Calculated properties

formula  symmetry  system  method  remark  result  experiment
Ca2NF  Fd-3m  -  PBEsol+D3(BJ)  doubtful  hole mass (harmonic mean over directions) 2.830 m_e  -
Na4InBr5  I4/m  -  r2SCAN  -  hole mass (harmonic mean over directions) 0.532 m_e  -
ordered Mg0.5Cd0.5Se  P-4m2  -  vdW-DF3-opt1  -  hole mass (harmonic mean over directions) 0.334 m_e  -
Zr3TiNi4In2Sb2  C2  -  HSE06  doubtful  hole mass (harmonic mean over directions) 0.631 m_e  -
Cs2PbCl2At2  I4/mmm  -  r2SCAN  -  hole mass (harmonic mean over directions) 0.843 m_e  -
AcLaTl2Se4  P2/m  -  r2SCAN  -  hole mass (harmonic mean over directions) 0.354 m_e; shear modulus (Hill average) 19.51 GPa; Young's modulus (Hill average) 49.76 GPa; Poisson's ratio (Hill average) 0.276; longitudinal speed of sound in a polycrystal 3.052 km/s; transverse speed of sound in a polycrystal 1.699 km/s  -
B12SbP  R3m  -  PBEsol+D3  -  hole mass (harmonic mean over directions) 0.658 m_e  -
Tl2PtCl5Br  I4mm  -  PBEsol  doubtful  hole mass (harmonic mean over directions) 1.261 m_e  -
Ti2N2S  Cmc21  -  r2SCAN  doubtful  hole mass (harmonic mean over directions) 1.465 m_e  -
HfSn3O8  P2  -  HSE06  doubtful  hole mass (harmonic mean over directions) 2.294 m_e  -
In2S3  Cm  sheet, 1 layer  mTASK  -  hole mass (harmonic mean over directions) 0.849 m_e  -
PbTi2O5  Pmmn  -  PBEsol  -  hole mass (harmonic mean over directions) 1.620 m_e; shear modulus (Hill average) 35.46 GPa; Young's modulus (Hill average) 87.20 GPa; Poisson's ratio (Hill average) 0.230; longitudinal speed of sound in a polycrystal 4.176 km/s  -
BaSrNiMoO6  F-43m  -  LDA  -  hole mass (harmonic mean over directions) 0.698 m_e; largest spin moment on one atom 1.566 μB  -
Ba3SrBi4O10  Pmc21  -  r2SCAN  -  hole mass (harmonic mean over directions) 1.658 m_e; energy of mixing from Sr2Bi2O5 and Ba2Bi2O5 in the Pnma structure 4.144 meV/atom  -
GeS2  P42/nmc  -  vdW-DF  -  hole mass (harmonic mean over directions) 1.310 m_e; shear modulus (Hill average) 15.67 GPa; Young's modulus (Hill average) 39.60 GPa; elastic constant C11 118.8 GPa; elastic constant C12 -0.52 GPa; elastic constant C13 11.51 GPa  GeS2 (amorphous): shear modulus = 8.9 GPa, Young's modulus = 20 GPa
AlIn3AsSb3  Cm  -  r2SCAN  -  hole mass (harmonic mean over directions) 0.077 m_e; shear modulus (Hill average) 26.46 GPa; Young's modulus (Hill average) 67.42 GPa; energy of mixing from In4AsSb3 and Al4AsSb3 in the I-42m structure 2.332 meV/atom; Poisson's ratio (Hill average) 0.274; Vickers hardness (empirical estimate) 3.995 GPa  -